Simulation summary

We ran r2SCAN+rVV10//rev-vdW-DF2 on NO/CoAl(110), Al/Co-terminated surface (surface cell area 0.91 nm²) (remark: not checked against measurements; the slab's lower magnetic state isn't used) and found that its mean adsorption energy (per adsorbate, negative for favorable adsorption) at a surface density of 1.1 nm⁻² is -2.72 eV, its mean adsorption energy (per adsorbate, negative for favorable adsorption) at a surface density of 4.4 nm⁻² is -2.81 eV, its mean adsorption energy (per adsorbate, negative for favorable adsorption) at a surface density of 6.6 nm⁻² is -2.57 eV, its mean adsorption energy (per adsorbate, negative for favorable adsorption) at a surface density of 15.4 nm⁻² is -1.73 eV and its mean adsorption energy (per adsorbate, negative for favorable adsorption) at a surface density of 17.6 nm⁻² is -1.46 eV.
When the initial uptake of bis(ethylcyclopentadienyl)ruthenium after the inhibitor aniline (100 Pa; a full layer wherever it stays) on wurtzite CoO(0001) with 5.7 bridging OH per nm² (a model of cobalt's native oxide) versus methylated amorphous SiO2 (a model of SiOCH), with 2.8 Si-CH3 and 1.4 OH per nm² (precursor partial pressure 10 Pa) is calculated with transition-state theory on HSE06-D3(BJ)//r2SCAN+rVV10 (no better than guessing on published processes) (remark: r2SCAN+rVV10 missed its lab check on sticking probabilities; first steps on ideal surfaces, not a film's selectivity; one patch of a glass that a learned potential made; the limits are for a further step that takes 1 s or no time; the slab may have a lower form; this approach missed its lab check on selectivity; uptake on SiOCH is rough; uptake on oxidised Co is rough), the lower bound on log₁₀(r_Co,ox/r_SiOCH) for oxidized Co at 150 °C is -4.9, the lower bound on log₁₀(r_Co,ox/r_SiOCH) for oxidized Co at 250 °C is -4.8, the lower bound on log₁₀(r_Co,ox/r_SiOCH) for oxidized Co at 350 °C is -6.9, the upper bound on log10(r<sub>ox</sub>-Co/r_SiOCH) at 150 °C is 6.2, the upper bound on log10(r<sub>ox</sub>-Co/r_SiOCH) at 250 °C is 4.0 and the upper bound on log10(r<sub>ox</sub>-Co/r_SiOCH) at 350 °C is 2.6.
When the point defect Va<sub>Si</sub> in CaSi (Cmcm, no. 63) is calculated with r²SCAN (remark: this method missed its lab check on diffusion in compounds; a lower path may exist; uses lower magnetic states in which it wasn't relaxed), the E<sub>m</sub> (∥ a) is 3.56 eV, the diffusion activation energy Q along the a axis, defect formation plus migration, stoichiometric composition at 300 °C is 4.97 eV, the b-axis migration barrier is 3.56 eV and the activation energy for diffusion along b (formation + migration), stoichiometric crystal at 300 °C is 4.97 eV.
We ran r2SCAN with HSE06 band edges on the point defect Pb<sub>Hf</sub> in ZrHfO<sub>4</sub> (P-1, no. 2) (atomically ordered alloy) (remark: such peaks were too low in GaN) and found that its PL peak position for radiative hole capture by the -2 charge state is 2.09 eV.
We ran B2GP-PLYP-D3(BJ)//ωB97X-D3(BJ) on the gas-phase dissociative electron attachment e⁻ + GeBrI2 → GeI2 + Br⁻ (remark: not checked against measurements) and found that its thermochemical reaction threshold ΔE(0 K) is -1.56 eV.
We ran ωB97X-D3(BJ) on the ligand-exchange pathway from ZrF<sub>4</sub> + Zn(C<sub>2</sub>H<sub>5</sub>)<sub>2</sub> to Zr(C<sub>2</sub>H<sub>5</sub>)F<sub>3</sub> + Zn(C<sub>2</sub>H<sub>5</sub>)F in the gas phase and found that its r(Zr–C) for the bond formed in the first product is 2.19 Å, its Mayer bond order (MBO) of the newly formed Zr–C bond in the first product is 0.98, its Hirshfeld charge of Zr in the first product is 0.93 e, its d(Zn–F) of the new bond in the second product is 1.76 Å, its Mayer bond order of the new Zn-F bond in the second product is 0.79 and its Hirshfeld (stockholder) charge on the second product's Zn atom is 0.56 e.
When a Ga atom (bonded to 4 O; 3.51 Å from the defect) at an O vacancy (charge 0; the missing O was bonded to 2 In and 1 Zn; nearest metals Zn at 1.6 Å, In at 1.9 Å, In at 2.5 Å, Ga at 3.0 Å and Ga at 3.5 Å) in a-InGaZnO<sub>4</sub> (low density, 4.75 g/cc) is calculated with HSE06 on r2SCAN geometries (remark: such values missed their lab check; a learned potential made the glass), the C_Q(⁷¹Ga) is -22.9 MHz.
When Ir on W's site in amorphous WN (mean over sites) is calculated with RPBE on r2SCAN geometries (remark: not checked against measurements; a learned potential made the glass; sites were chosen for an easy hop of the host's atom), the hopping barrier to a neighbouring vacant W site is 0.96 eV.
We ran r2SCAN+rVV10//rev-vdW-DF2 on Rh(CH<sub>2</sub>CHCH<sub>2</sub>)<sub>2</sub>(CH<sub>2</sub>CHCH) on Rh(211) (remark: the same calculation in rev-vdW-DF2 missed its lab check; the slab's lower magnetic state isn't used) and found that its ΔE<sub>f</sub> (vs. Rh(s), CH<sub>4</sub>(g), H<sub>2</sub>(g)) is 6.54 eV.
When the recoil ejection of F from the surface of initially clean Si(100)-p(2×2) (asymmetric dimers) with 6.8 F/nm² added (6.918 eV F recoil perpendicular to and away from the surface, outermost site, 1 F–Si surface bond, cell area 1.18 nm², 0 K, one run) is calculated with r2SCAN molecular dynamics, the potential energy change at 6.73 fs is 1.66 eV, the potential energy change at 14.88 fs is 3.40 eV, the potential energy change at 25.39 fs is 4.63 eV, the potential energy change at 36.53 fs is 5.37 eV and the potential energy change at 53.01 fs is 5.86 eV.
When aqueous [Co(C2HO4)(H2O)5]⁺ (octahedral, quartet, ligand bound by 1 carboxyl O, protonated at carboxyl O; ligand, in any protonation state: oxalate) is calculated with ωB97M-V/SMD//B3LYP-D4 with 12 explicit outer waters, the net intrinsic atomic orbital charge of the outer-sphere water molecules is 0.45 e.
When SiHCl<sub>2</sub>* dissociation to SiCl<sub>2</sub>* + H* on Si-terminated RhSi(011), a MnP-type structure indexed with b < a < c is calculated with harmonic transition-state theory on optB88-vdW//rev-vdW-DF2 (remark: the same calculation in rev-vdW-DF2 missed its lab check on barriers), the log10 of the forward rate coefficient in s⁻¹ at 200 °C is 10.0, the log10 of the forward rate coefficient in s⁻¹ at 300 °C is 10.6, the log10 of the forward rate coefficient in s⁻¹ at 400 °C is 11.0 and the log10(k<sub>rev</sub>/s⁻¹) at 300 °C, per site at unit coverages is 8.6.
When an O vacancy close to the o-Hf<sub>0.5</sub>Zr<sub>0.5</sub>O<sub>2</sub>(100)/a-SiO<sub>2</sub> heterointerface (z = 0.6 Å into a-SiO<sub>2</sub> (z = 0 at interface 1), bonding neighbors: 1 Hf, 1 Si) is calculated with HSE06 (remark: one site in one model; one charge is only metastable; includes a wider rearrangement of the stack; not converged with the cell's size; this method missed its lab check; includes rebonding), the vertical level above valence band of orthorhombic Hf0.5Zr0.5O2 (charge +1 to +2) is 0.77 eV, the structural relaxation energy after vertical charging, q = +1 to q = +2 is 4.83 eV and the mass-weighted atomic displacement on charge capture or emission, ΔQ (+2/+1) is 19.9 amu^½ Å.
When the reaction Ni(CH2CHCH2)(Cp)* → Ni(CH2CCH2)(Cp)* + H* on Ni-terminated δ-Ni2Si(100) (axes b < a < c) is calculated with optB88-vdW//rev-vdW-DF2 (remark: this method puts whole depositions too far uphill), the reaction energy E<sub>rxn</sub>, non-interacting separate adsorbates is 0.51 eV.
We ran harmonic transition-state theory on r2SCAN+rVV10//rev-vdW-DF2 on the reaction Ti(cyclo[CCHCHCHCH])* → Ti* + cyclo[CCHCHCHCH]* on Si-terminated C54-TiSi2(111) precovered with 2.2 Ti(Cp) per nm² (surface cell area 1.82 nm²) (remark: the same calculation in rev-vdW-DF2 missed its lab check on clean surfaces' barriers; the program warned about an electronic state; only an estimate, as no saddle converged) and found that its log10(k<sub>rev</sub>/s⁻¹) at 300 °C, per site at unit coverages is 10.2.
We ran LAK on r2SCAN geometries on an O atom (bonded to 3 Ga at 1.81 to 1.91 Å) in amorphous-phase Ga<sub>2</sub>O<sub>3</sub> (pristine, quenched model 3) (remark: such values missed their lab check; a learned potential made the glass) and found that its ¹⁷O quadrupole coupling C_Q (eQV_zz/h) is 5.56 MHz.
When benzotriazole adsorbed on bare RuO2(110) (intact molecule, surface coverage 0.85 nm^-2) is calculated with rev-vdW-DF2 (remark: at best metastable, as a reacted form is lower in r2SCAN+rVV10), the shortest bond from adsorbate N to surface Ru is 2.13 Å.
When H diffusion into the Mo(110) surface (H overlayer of areal density 10.7 nm⁻² (6 atoms per cell), most weakly held atom penetrating from its optimal site on the surface to its optimal site no more than 2.15 Å beneath it, remainder left adsorbed) is calculated with rev-vdW-DF2 (remark: not checked against measurements; rough, as the saddle is mainly a motion of other atoms; the saddle leads to a state with another adatom moved), the attempt frequency ν<sub>0</sub> (T = 300 °C) is 9e+12 s⁻¹.
When a regular Zn-O bond near the interface of amorphous SiO2 on amorphous InGaZnO4 (model 2) (0.1 Å into the amorphous SiO2 from interface 1, total charge 0, reaction: Zn-O + H2O → Zn-OH + H-O) is calculated with RPBE (remark: one path at one site in one model; not checked against measurements), the energy of the final state with respect to the neutral site plus free H<sub>2</sub>O is 0.58 eV.
When the gas-phase dissociative ionization e⁻ + i-C3F7I → CF3CFI⁺ + CF3 + 2 e⁻ (parent molecule: heptafluoro-2-iodopropane) is calculated with r2SCAN-D4//ωB97X-D3(BJ), the thermochemical reaction threshold ΔE(0 K) is 11.98 eV.
When a Cl atom (in ClMoO2; bonded to Mo) of the adsorbed product of the step MoO2Cl2 → MoO2Cl* + Cl* on clean W(110) surface (surface concentration Γ = 0.88 nm⁻²) is calculated with r2SCAN ΔSCF on r2SCAN+rVV10 geometries (remark: not checked against measurements; the product may have lower forms), the Cl 2p3/2 binding energy shift relative to Cl bonded to Mo in gas-phase MoO<sub>2</sub>Cl<sub>2</sub> (work function of the adsorbate-free surface added) is -3.68 eV, the ΔBE_initial(Cl 2p3/2) vs. Cl bonded to Mo in MoO<sub>2</sub>Cl<sub>2</sub>(g), with Φ of the adsorbate-free surface added is -1.27 eV and the Cl 2p3/2 BE shift due to final-state effects, referenced to Cl bound to Mo in MoO<sub>2</sub>Cl<sub>2</sub> vapor (WF of the adsorbate-free surface added to the BE) is -2.41 eV.
We ran r²SCAN on interstitial H in amorphous In-Ga-Zn oxide (In:Ga:Zn = 2:1:2) (remark: a learned potential made the glass; not checked against measurements; the RPA puts such levels lower in energy; some of its traps are shallow in r2SCAN, and may ionise in a larger cell) and found that its standard deviation of the ε(+1/-1) transition level across defect sites is 0.22 eV and its transition energy E(+1/-1), standard deviation over sites, after any downhill jump in each charge state is 0.21 eV.
When one Ne atom in Si<sub>28</sub>B<sub>24</sub>N<sub>54</sub>C<sub>8</sub>H<sub>10</sub> model of amorphous SiBCN with 8 at.% hydrogen (energetically preferred site in one glass model, centered 2.4 Å from the nearest atom of the unperturbed network, closest approach Ne–H at 2.42 Å, guest at rest) is calculated with r2SCAN+rVV10 (remark: the glass is a bond-switching model), the highest harmonic vibrational wavenumber of the guest in the rigid glass is 90 1/cm, the 2nd highest harmonic frequency of the guest (host atoms fixed) is 60 1/cm and the ω<sub>harm</sub> of the guest (3rd highest mode, fixed host) is 40 1/cm.
When SiHN(C(CH3)(NCH(CH3)2))(CH(CH3)2) adsorbed on Co/Si-terminated CoSi(100) is calculated with rev-vdW-DF2, the shortest N–Co bond length between adsorbate and surface is 1.97 Å, the shortest N–Si bond length between adsorbate and surface is 2.02 Å, the shortest Si–Co bond length between adsorbate and surface is 2.15 Å, the shortest adsorbate-surface Si-Si bond length is 2.49 Å, the maximum C–C bond distance in the adsorbate is 1.53 Å and the r<sub>max</sub>(C–N), adsorbate-internal bonds is 1.52 Å.